First-principles data

| formula | space group | case | functional | result |
|---|---|---|---|---|
| LaCuAuIn | F-43m, #216 | Au-197 Mossbauer data | r²SCAN | quadrupole splitting (QS) at the Au site 0.00 mm/s |
| EuTiN2 | Pmmn, #59 | - | r²SCAN | α_s (opaque sample) 72 %; visible light transmittance of a 10 nm film 63 %; bandwidth of hyperbolic dispersion 0.00 eV; interband ε_2 averaged over 800–2500 nm 9.4 |
| Zr2Ta4C3As3 | C2/c, #15 | - | r²SCAN | Zr 4d projected DOS at the Fermi level (states/eV per Zr atom) 0.28; Ta 5d projected DOS at the Fermi level (states/eV per Ta atom) 0.40; C 2p projected DOS at the Fermi level (states/eV per C atom) 0.054; As 4s projected DOS at the Fermi level (states/eV per As atom) 0.009; As 4p projected DOS at the Fermi level (states/eV per As atom) 0.081 |
| Fr2Pd3S4 | Fmmm, #69 | - | r2SCAN+rVV10 | conduction-band effective mass along a 0.72 m₀; electron effective mass along b 1.2 m₀; electron effective mass m_e* along the c direction 2.3 m₀ |